crystal  symmetry  theory  remark  effective mass of electrons [m_0]
MoO$_{6}$W  No. 6  DFT-r2SCAN  doubtful  0.72